DFT results

Ir3 Mo1 Ta4 (I4/mmm), in the Zr₄MoIr₃ lattice by r2SCAN meta-GGA → nearest-neighbor distance averaged over all atoms 2.749 angstrom, average Ta-site bond length (8 nearest neighbors) 2.857 angstrom
Be1 Hg3 S2 Se2 (Cmm2) by r2SCAN meta-GGA → formation enthalpy -0.39 eV per atom
Bi2 La4 Sb2 Ti1 Zr3 (C2) by r2SCAN meta-GGA → density of states N(E) averaged over approximately EF ± 0.4 eV 0.854 states/eV per atom
Al3 Ge2 Nb1 O14 Sr3 (P321) by DFT (PBEsol) → cell volume per atom 13.0 Å^3/atom
ordered Sn₀.₂₅Ge₀.₁₂₅Si₀.₆₂₅ (P1) by DFT (PBEsol) → bulk modulus B0 72 GPa
In3 Ni2 Zr1 (P6/mmm) by r2SCAN meta-GGA → density of states N(E) averaged over approximately EF ± 0.2 eV 0.499 states/eV per atom
InAlAs2 (P3m1), on the lattice of GaAlAs2 by HSE06 hybrid DFT → computed bandgap 1.45 eV
Lu2 S2 Te1 (Immm) by PET-OMat-S (machine-learned potential) → cell volume per atom 28.4 Å^3/atom
Cu4 S1 Te5 Zr2 (Cm), +3% isotropic strain within the (001) plane by r2SCAN meta-GGA → cell volume per atom 25.4 Å^3/atom
Ba2 Br3 I3 Pb1 (P6̄2m) by EV93 → computed bandgap 3.35 eV
Mo1 N5 Ti4 (I4/mmm) by SCAN → computed bandgap 0.00 eV
Ga4 Nb3 (Immm) by PET-MAD-S 1.6 (machine-learned potential) → formation enthalpy -0.26 eV per atom
Co2 Ga1 Hf1 (Pm3̄m) by PET-OMat-S (machine-learned potential) → bulk modulus B0 149 GPa
Ag3InSe2 (R32) by r2SCAN meta-GGA → density of states N(E) averaged over approximately EF ± 0.2 eV 0.087 states/eV per atom
A15 V₃Pd, +1.12% shear deformation between [001] and [110] by HSE06 hybrid DFT → density of states N(E) averaged over approximately EF ± 0.2 eV 1.129 states/eV per atom, strain energy 0.411 meV/atom, shear stress 0.878 GPa
krypton (Kr) (Im3̄m) by HSE06+BSE → binding energy of the first direct exciton 2.036 eV, photon energy of the first optically allowed exciton resonance 6.606 eV, refractive index at λ = 589 nm from the Bethe–Salpeter equation 1.472 [observed: Kr (solid, Fm-3m): exciton binding energy = 1.5 eV (single crystal, n=1 Frenkel exciton), refractive index = 1.367 (at 589 nm, 67 K)]
Hg2 Mg1 S3 (Cc) by HSE06 hybrid DFT → cell volume per atom 24.8 Å^3/atom
Hf5 Mg1 (P6̄2m) by HSE06 hybrid DFT (remark: doubtful: it includes the strain energy of another functional's geometry) → formation enthalpy 0.08 eV per atom
Cu3 O12 Si4 Sr1 (Im3̄) by vdW-DF2 → net magnetic moment μ 0.15 Bohr magnetons per atom
As1 Ba1 Sb1 (P2₁/m), -0.5% [001] uniaxial strain by MACE-MPA-0 (machine-learned potential) → strain energy 0.126 meV/atom, uniaxial stress (tension positive) -0.218 GPa
Ca1 Cl6 Rh1 (R3̄), +2.25% shear deformation between [0001] and [112̄0] by DFT (PBEsol) → density of states N(E) averaged over approximately EF ± 0.2 eV 0.745 states/eV per atom, strain energy 0.668 meV/atom, shear stress 0.416 GPa
Cl2 F1 Sn1 (I4/mmm), at a pressure of 4 GPa by PBEsol+D3(BJ) → computed Eg^dir 1.260 eV
Ag3 Pt1 Sc4 (P4/mmm) by r2SCAN meta-GGA → ρ_calc 7.506 g/cm³, nearest-neighbor distance averaged over all atoms 2.908 angstrom, a 3.366 angstrom, lattice parameter c 13.64 angstrom, average Pt-site bond length (8 nearest neighbors) 2.853 angstrom
Ba1 O3 Ta1 (Pm3̄m) by revTPSS → density of states N(E) averaged over approximately EF ± 0.2 eV 0.234 states/eV per atom
Al2 Fe1 Ni1 (P4/mmm) by optB86b-vdW → lowest optical phonon frequency at Γ (imaginary shown as negative) 192.4 1/cm
Fe2 Ge1 Mn2 Sc4 Si3 (Pm), +3% isotropic strain within the (010) plane by DFT (PBEsol) → density of states N(E) averaged over approximately EF ± 0.4 eV 0.707 states/eV per atom, spin polarization near EF 3.04 %, maximum atom-resolved spin moment 1.579 μ_B, strain energy 10.88 meV/atom, mean in-plane stress (negative in compression) 4.122 GPa
Hf1 Se6 V2 (C2/m), in the HfPt₂Se₆ lattice by HSE06 hybrid DFT → maximum atom-resolved spin moment 1.467 μ_B
MnNi6Hg (P-6m2), on the lattice of MnNi6Zn by r2SCAN meta-GGA → net magnetic moment μ 0.88 Bohr magnetons per atom
Ti3S2Se2Te2 (P3m1) by HSE06+D3(BJ) → density of states N(E) averaged over approximately EF ± 0.2 eV 0.178 states/eV per atom
PdAu2F5 (C2/m), +2% uniaxial strain along [100] by DFT-LDA (remark: doubtful) → density of states N(E) averaged over approximately EF ± 0.2 eV 0.362 states/eV per atom
Ag2 Bi4 Mg2 Sr3 (P3̄m1) by PET-MAD-S 1.6 (machine-learned potential) → elastic stiffness c44 21.77 GPa, Poisson's ratio (Voigt–Reuss–Hill average) 0.234, vL (polycrystal) 3.217 km/s, isotropic aggregate VS 1.897 km/s, Debye temperature from elastic wave velocities 198.6 K
Pb4 Po3 Te1 (Pm3̄m) by HSE06 hybrid DFT → computed bandgap 0.67 eV